Relaxed structures from a DFT study of a Ge vacancy near the interface of HfO2/SiO2 on Si0.75Ge0.25(001) strained to Si

They can include metastable forms and reference structures, such as a clean host or a free molecule. Learned potentials proposed many of the starting structures, and made any amorphous part.

A periodic cell (Ge43H8Hf66O260Si200, charge +1, net moment 1 μB), relaxed in HSE06:
577
Lattice="10.8885 10.8885 0 -10.8885 10.8885 0 1.0626 -0.3853 38.1647" pbc="T T T"
O -8.013 13.649 0.132
O 2.856 13.67 0.117
O -2.545 8.135 0.166
Si -1.387 9.27 0.215
Si -6.817 14.75 0.247
Si 4.066 14.758 0.233
O -2.546 19.019 0.177
Si -1.387 20.159 0.213
Si 2.019 7.065 0.295
Si 4.104 9.386 0.282
Si 1.619 12.639 0.339
Si 2.057 17.973 0.303
Si 1.616 1.765 0.366
Si -3.66 6.992 0.427
Si -6.745 9.412 0.356
Si -3.657 17.867 0.421
Si -1.718 3.582 0.518
Si -3.379 12.67 0.524
Si 7.526 12.7 0.504
Si -1.727 14.427 0.534
Si 0.276 8.147 1.512
Ge 2.869 10.957 1.532
Si 0.283 19.036 1.504
Ge 5.614 8.189 1.65
Ge -8.048 10.95 1.581
Si 8.54 10.946 1.642
Si -5.193 13.662 1.64
Si 5.703 13.678 1.618
Si 3.089 16.4 1.648
Si 3.08 5.514 1.656
Ge -5.229 8.19 1.726
Si -2.351 10.922 1.669
Ge 0.085 2.793 1.818
Ge -2.567 5.396 1.762
Ge 0.092 13.616 1.807
Ge -2.56 16.265 1.753
Si 4.326 12.272 2.93
Si -1.047 6.797 2.967
Si -9.358 9.524 2.992
Si 1.55 9.549 2.952
Ge 7.045 9.624 2.975
Si -6.568 12.26 2.957
Ge 1.57 15.114 2.998
Si -1.046 17.675 2.952
Ge 1.589 4.253 3.059
Si -6.537 6.8 3.134
Si 4.355 6.798 3.117
Ge -3.773 9.608 3.085
Si -1.106 1.298 3.191
Si -3.96 4.101 3.151
Si -1.108 12.149 3.214
Si -3.958 14.977 3.155
Ge 2.97 13.651 4.335
Ge -2.463 19.041 4.337
Si -2.531 2.722 4.435
Si -7.967 8.197 4.384
Si 2.935 8.244 4.357
Si -5.255 10.923 4.409
Si 5.64 10.946 4.366
Ge -7.945 13.615 4.382
Si -2.524 13.592 4.444
Si 0.21 16.396 4.441
Si -5.212 5.483 4.534
Si 0.178 5.563 4.507
Ge -2.329 8.144 4.497
Si -10.623 10.84 4.485
Si 0.317 10.824 4.505
Si -5.229 16.363 4.53
Si 4.313 9.568 5.749
Si -1.158 4.097 5.805
Si 4.253 4.116 5.784
Si 1.568 6.961 5.766
Si -6.597 9.54 5.782
Si -9.297 12.247 5.817
Si -3.869 12.223 5.766
Si 1.624 12.295 5.772
Si 6.988 12.259 5.755
Si -1.146 14.986 5.781
Si 4.278 15.001 5.788
Si -3.831 17.722 5.818
Si 1.572 17.739 5.758
Si -1.14 20.398 5.775
Si -3.819 6.827 5.855
Si -0.823 9.412 5.985
Si 5.659 8.193 7.148
Si 2.913 10.888 7.116
Ge 8.355 10.878 7.131
Si 0.217 13.617 7.149
Ge 5.588 13.574 7.141
Si 0.205 2.721 7.165
Si -2.478 5.463 7.2
Ge 2.86 5.513 7.184
Si -5.227 8.186 7.175
Ge -2.453 10.819 7.159
Si -7.924 10.919 7.175
Ge -5.268 13.593 7.159
Si -2.478 16.356 7.17
Ge 2.906 16.361 7.16
Ge 0.184 19.028 7.174
Ge 1.299 9.404 8.179
Si -1.158 1.353 8.521
Si -6.573 6.806 8.54
Si 4.313 6.821 8.522
Ge -9.323 9.558 8.547
Si -1.16 12.272 8.518
Ge -3.901 15.015 8.534
Si 1.537 14.985 8.541
Ge -3.911 4.09 8.555
Si 1.518 4.098 8.553
Si -1.179 6.801 8.618
Si -3.876 9.518 8.567
Si 7.002 9.524 8.551
Si -6.602 12.25 8.588
Si 4.247 12.211 8.572
Si -1.167 17.678 8.596
Ge 2.81 8.15 9.802
Si 0.093 10.797 9.809
Si 2.935 2.786 9.894
Si 0.172 5.427 9.949
Si 5.61 5.463 9.939
Si 8.35 8.17 9.933
Si -5.203 10.905 9.929
Si 5.656 10.886 9.913
Si 11.025 10.878 9.908
Ge -2.555 13.586 9.948
Si 2.921 13.648 9.883
Ge 8.337 13.551 9.948
Si 0.2 16.322 9.945
Si 5.606 16.331 9.943
Ge -7.929 8.158 9.952
Si -2.559 8.15 9.952
Si 1.531 12.191 11.046
Si 1.538 1.386 11.12
Si 4.273 9.525 11.186
Si -1.221 4.085 11.281
Si 4.29 4.104 11.345
Si -3.937 6.796 11.288
Si 1.525 6.789 11.299
Si 6.97 6.814 11.265
Si -6.52 9.543 11.279
Si -1.223 9.517 11.33
Si 9.682 9.529 11.34
Si -1.197 14.987 11.272
Si 4.282 14.969 11.345
Si 1.553 17.679 11.319
Si -3.903 12.218 11.391
Si 6.968 12.197 11.387
Ge 0.149 2.636 12.537
Ge -7.944 10.98 12.491
Ge 2.923 10.957 12.476
Ge 0.14 13.468 12.48
Ge -2.586 5.448 12.69
Si 2.956 5.529 12.681
Ge -5.229 8.166 12.749
Si 0.177 8.158 12.663
Ge 5.614 8.163 12.682
Ge -2.578 16.347 12.684
Si 2.956 16.395 12.692
Si 0.193 19.052 12.668
Si -2.574 10.839 12.786
Si 8.312 10.837 12.783
Si -5.249 13.607 12.752
Si 5.637 13.595 12.751
Ge 1.536 14.9 13.821
Ge 1.542 4.066 13.861
Si -9.26 9.579 13.857
Si 1.617 9.564 13.854
Si -1.14 12.171 14.043
Si 4.256 12.187 14.04
Si 9.742 12.179 14.049
Si -1.173 6.828 14.06
Si -6.622 12.206 14.06
Si -3.928 14.971 14.146
Si -1.158 17.716 14.058
Si 4.211 6.896 14.167
Si 6.954 14.964 14.155
Si 4.207 17.779 14.182
Ge -3.872 9.496 14.338
Ge 6.991 9.483 14.297
Si 2.618 2.494 15.215
Si -0.001 5.191 15.211
Si 2.611 13.359 15.208
Si 0.006 16.05 15.18
Si 0.53 0.162 15.279
Si -2.204 2.94 15.309
Si -7.652 8.758 15.337
Si 3.232 8.752 15.332
Si 0.525 11.035 15.281
Si -2.205 13.823 15.299
Si -5.07 5.739 15.444
Si 5.82 5.739 15.436
Si -5.851 10.405 15.376
Si 5.031 10.395 15.361
Si -2.652 7.807 15.624
Si 8.235 7.803 15.609
O 1.536 1.374 15.701
O 1.539 12.238 15.71
O -1.101 4.078 15.758
O -1.101 14.958 15.75
O -3.839 6.724 15.867
O 7.052 6.718 15.862
H 0.759 5.795 16.323
H 0.8 16.633 16.281
O 3.031 14.168 16.546
O 3.036 3.285 16.562
O -2.729 13.055 16.639
O 8.162 13.06 16.65
O 0.286 10.22 16.684
O 0.295 21.128 16.686
O 2.46 8.638 16.803
H -5.604 10.832 16.782
H 5.284 10.832 16.763
O 2.462 19.536 16.807
O 5.101 5.396 16.855
O 5.103 16.282 16.862
O -2.004 8.046 17.114
O -2.008 18.942 17.1
Si 1.263 9.348 17.665
Si 1.264 20.248 17.666
O -4.419 14.429 18.006
O 6.473 14.432 18.02
Si 2.577 3.366 18.111
Si -3.038 13.593 18.137
Si 7.852 13.593 18.148
Si 2.574 14.25 18.097
O -0.851 16.792 18.136
O 1.061 3.973 18.227
O -0.857 5.898 18.158
O 1.059 14.861 18.216
Si 5.307 4.633 18.259
Si 5.306 15.519 18.265
Si -1.111 18.377 18.343
O 0.316 19.134 18.348
Si -1.109 7.483 18.357
O 0.321 8.235 18.357
O -1.67 3.459 18.623
O -1.673 14.354 18.606
O -8.234 12.778 18.73
O 2.649 12.772 18.715
O 3.822 4.194 18.767
Si -0.395 4.476 18.805
O -8.943 10.257 18.823
O 1.945 10.252 18.817
O 3.818 15.073 18.759
Si -0.397 15.37 18.789
O -3.446 12.394 19.114
O 7.438 12.391 19.117
O -4.959 5.548 19.443
O 5.94 5.545 19.436
Si -8.843 11.634 19.676
Si 2.044 11.632 19.667
O -1.878 7.736 19.786
O -1.878 18.622 19.776
O 0.544 1.253 20.046
O 0.543 12.138 20.038
O -4.24 10.075 20.126
O 6.647 10.072 20.127
O -0.186 4.707 20.374
Si -3.375 11.435 20.402
Si 7.513 11.432 20.404
O -0.192 15.599 20.36
O -1.783 11.144 20.595
O 9.106 11.143 20.593
Si -4.521 5.18 20.961
O -7.978 11.46 21.02
O 2.91 11.462 21.011
Si -4.519 16.067 20.957
Si -0.519 1.021 21.212
O -3.081 4.526 21.239
Si -0.517 11.91 21.209
O -3.08 15.413 21.239
Si -1.703 7.979 21.383
Si -1.701 18.866 21.374
Hf -4.905 8.795 21.453
Hf 5.984 8.792 21.454
O -5.627 15.048 21.591
O 5.263 15.046 21.595
O -4.527 6.654 21.655
O 6.362 6.653 21.651
O 3.233 5.759 21.83
O -0.542 8.938 21.769
O -3.836 12.096 21.791
O 7.055 12.093 21.794
O 3.236 16.648 21.829
O -0.538 19.823 21.759
Hf -1.193 4.454 21.989
O -6.747 8.227 22.04
O 4.14 8.226 22.034
O -0.869 13.295 22.049
Hf -1.189 15.345 21.981
O -0.873 2.405 22.054
O -1.587 6.566 22.227
O 7.842 8.55 22.187
O -3.05 8.552 22.194
O -1.585 17.454 22.22
O 2.841 3.146 22.33
O 1.546 7.705 22.31
O 2.84 14.035 22.326
O 1.547 18.592 22.309
Si 3.873 4.369 22.355
Si 3.873 15.257 22.355
O 0.129 0.269 22.494
Si 3.005 7.189 22.53
O 0.135 11.16 22.49
Si 3.006 18.076 22.532
O -5.486 10.255 22.735
O 5.403 10.254 22.735
Hf -7.765 11.922 22.932
Hf 3.123 11.923 22.924
O 0.374 4.8 23.308
Hf 0.688 9.233 23.288
O 0.375 15.688 23.304
Hf 0.686 20.12 23.285
O -8.308 9.958 23.441
O 2.584 9.96 23.438
Hf -3.327 6.631 23.484
Hf -3.324 17.519 23.479
Hf -4.322 11.734 23.682
Hf 6.566 11.733 23.684
O -6.011 12.822 23.732
O 4.875 12.819 23.73
O 1.57 1.816 23.874
O 1.573 12.705 23.873
O 3.828 4.6 24.009
O -4.433 5.006 23.987
O 3.827 15.486 24.009
O -4.431 15.895 23.985
Hf -0.466 1.539 24.11
O -2.048 4.861 24.104
Hf -0.464 12.429 24.106
O -2.047 15.749 24.099
O 3.338 7.212 24.203
O -5.022 7.604 24.205
O 5.868 7.605 24.199
O -2.495 12.87 24.16
O 8.393 12.869 24.163
O 3.337 18.098 24.204
Hf 1.83 3.827 24.334
Hf -6.457 9.192 24.286
Hf 4.431 9.193 24.287
Hf 1.83 14.715 24.333
O 0.561 7.827 24.819
O 0.56 18.715 24.817
Hf -0.477 6.031 24.886
O -2.175 7.435 24.94
O -0.256 10.613 24.895
O 10.632 10.611 24.897
Hf -0.477 16.918 24.884
O -2.175 18.322 24.937
Hf 5.03 5.916 25.15
O -4.681 10.152 25.052
O 6.208 10.151 25.054
O -7.189 11.217 25.227
O 3.7 11.214 25.23
Hf -3.401 14.494 25.175
Hf 7.485 14.493 25.177
Hf 5.028 16.803 25.152
O 0.106 3.059 25.419
O 0.105 13.948 25.417
O 1.363 5.482 25.612
O 1.362 16.369 25.611
O -4.326 12.564 25.685
O 6.56 12.564 25.685
Hf -6.363 13.074 25.866
Hf 4.522 13.073 25.863
O 2.701 3.004 26.05
O 2.699 13.893 26.05
O -5.316 14.894 26.093
O 5.57 14.893 26.094
Hf 2.143 7.313 26.169
O -7.193 8.77 26.184
O 3.697 8.77 26.185
Hf 2.142 18.201 26.169
O -4.203 6.266 26.491
O 6.686 6.266 26.49
O 3.742 6.023 26.668
O -2.287 9.763 26.678
O 8.6 9.763 26.678
O 3.74 16.911 26.67
O -1.112 5.994 26.764
O -1.112 16.883 26.763
Hf -2.596 7.577 26.941
Hf 8.292 7.576 26.938
Hf -0.369 10.426 26.949
Hf 10.519 10.425 26.95
Hf -4.069 10.641 26.911
Hf 6.818 10.64 26.913
O 1.45 0.77 27.024
O 1.272 9.118 27.033
O 1.45 11.659 27.024
O 1.271 20.006 27.033
O -2.915 3.75 27.072
Hf -7.877 10.467 27.07
Hf 3.011 10.466 27.072
O -2.914 14.637 27.071
O -0.966 1.453 27.207
O -0.966 12.342 27.207
Hf 0.929 2.708 27.319
Hf 0.928 13.597 27.319
O -6.207 11.785 27.509
O 4.68 11.788 27.509
O -4.39 8.823 27.725
O 6.499 8.82 27.724
Hf -4.387 4.918 28.06
Hf -4.387 15.803 28.058
O 1.927 6.893 28.226
O -0.921 7.929 28.181
O 1.926 17.781 28.226
O -0.921 18.817 28.179
O -3.638 12.024 28.342
O 7.251 12.025 28.341
O -0.511 3.91 28.364
O -0.512 14.799 28.363
O 2.234 3.779 28.482
Hf -2.025 13.383 28.541
Hf 8.863 13.383 28.54
O 2.234 14.668 28.483
O -5.988 14.565 28.634
O 4.9 14.57 28.637
Hf 3.369 5.465 28.651
O -2.87 6.17 28.708
Hf 3.369 16.355 28.654
O -2.87 17.057 28.706
Hf -0.938 5.856 28.904
Hf -0.938 16.745 28.903
O -5.681 6.398 29.008
O 5.208 6.395 29.007
O -8.122 9.709 29.032
O 2.766 9.708 29.034
O -0.273 10.323 29.031
O 10.615 10.323 29.033
Hf 0.824 8.507 29.135
Hf 0.825 19.396 29.135
Hf -5.301 12.764 29.364
Hf 5.587 12.767 29.36
O 0.918 1.864 29.529
O 0.914 12.754 29.528
Hf -5.124 8.335 29.554
Hf 5.766 8.33 29.554
O -3.599 14.349 29.573
O 7.291 14.351 29.572
O -5.496 10.481 29.813
O 5.395 10.478 29.807
O -7.165 12.392 30.068
O 3.725 12.392 30.065
O 0.167 6.935 30.276
O 0.166 17.825 30.276
Hf 2.353 2.968 30.366
O -1.632 12.75 30.43
O 9.258 12.752 30.429
Hf 2.351 13.855 30.366
O 2.887 5.104 30.538
O -3.514 8.22 30.542
O 7.377 8.216 30.541
O 2.885 15.992 30.54
Hf -7.294 10.361 30.685
Hf 3.601 10.36 30.682
Hf -0.002 11.369 30.743
Hf 10.888 11.37 30.744
O -1.348 4.636 30.928
O -1.347 15.524 30.928
O 0.903 9.354 31.045
O 0.91 20.243 31.044
O -6.479 8.481 31.062
O 4.413 8.479 31.063
O -5.034 13.371 31.414
O 5.856 13.374 31.408
Hf -2.963 14.121 31.559
Hf 7.925 14.123 31.558
O 1.942 0.844 31.779
O 1.067 3.683 31.832
O 1.944 11.728 31.768
O 1.067 14.568 31.835
Si -0.303 4.489 32.138
Si -3.174 8.411 32.106
Si 7.716 8.409 32.105
Si -0.303 15.375 32.139
O 3.517 3.388 32.226
O 3.515 14.275 32.225
O -3.81 4.917 32.26
Hf 0.273 7.86 32.3
O -3.812 15.803 32.256
Hf 0.275 18.747 32.298
O 2.402 7.21 32.426
O -1.715 7.849 32.365
O -1.006 10.982 32.445
O 9.882 10.98 32.443
O 2.402 18.098 32.425
O -1.713 18.738 32.365
O -3.421 9.953 32.495
O 7.467 9.952 32.491
Hf 2.519 5.185 32.616
Hf 2.519 16.072 32.621
Si -6.057 13.483 32.682
Si 4.832 13.482 32.675
O 0.356 5.809 32.779
O -3.066 12.597 32.811
O 7.823 12.597 32.806
O 0.356 16.695 32.779
O -4.375 7.588 32.924
O 6.515 7.587 32.923
O -7.672 9.84 32.869
O 3.217 9.837 32.867
O 4.739 5.951 33.113
Hf -6.825 7.952 33.12
Hf 4.061 7.95 33.123
Si -2.472 11.135 33.096
Si 8.416 11.135 33.092
O -6.64 12.011 33.063
O 4.251 12.007 33.05
O 4.74 16.84 33.115
Si -8.145 11.36 33.164
Si 2.745 11.358 33.154
O -1.099 3.583 33.258
Si -4.502 5.94 33.261
Si 6.387 5.939 33.258
O -1.103 14.469 33.257
O -5.457 14.192 34.025
O 5.435 14.192 34.014
O 0.306 8.702 34.102
O 0.309 19.59 34.1
O 1.932 0.78 34.492
O 1.927 11.67 34.474
O 2.444 5.195 34.582
O 2.453 16.094 34.587
O -3.694 5.845 34.678
O -2.615 10.949 34.721
O 8.273 10.951 34.717
O -3.691 16.728 34.673
Si -0.893 3.429 34.911
Si -0.892 14.313 34.909
O 3.427 7.605 34.986
O 3.427 18.513 34.983
O 0.631 2.88 35.268
O 0.634 13.77 35.258
O -1.615 7.455 35.429
O 8.812 13.38 35.447
O -1.613 18.339 35.423
O 3.499 2.524 35.528
O -1.257 4.898 35.466
Si -0.119 8.125 35.533
O -2.071 13.374 35.456
O 3.498 13.413 35.509
Si -5.766 13.67 35.55
Si 5.122 13.671 35.538
O -1.252 15.783 35.463
Si -0.118 19.012 35.53
Si 1.966 1.951 35.619
Si -2.397 6.055 35.64
Si 2.452 6.443 35.599
Si 1.967 12.839 35.602
Si -2.393 16.939 35.632
Si 2.46 17.347 35.6
Si -3.066 12.118 35.735
Si 7.819 12.122 35.725
O -4.675 12.453 35.691
O 6.209 12.45 35.679
O 0.95 6.974 35.902
O 0.953 17.864 35.902
O -0.061 9.198 36.789
O -5.434 14.66 36.811
O 5.454 14.662 36.796
O -0.068 20.083 36.786
O 1.874 1.27 37.09
O 2.861 5.868 37.073
O -3.018 5.997 37.143
O 1.88 12.143 37.064
O 2.889 16.793 37.073
O -3.012 16.878 37.134
H 5.823 9.559 37.238
O -2.758 11.649 37.245
O 8.13 11.663 37.236
H -5.01 9.603 37.328
H -0.146 3.653 37.378
H -0.157 14.471 37.384
O -6.761 7.906 38.031
O 4.044 7.909 37.993
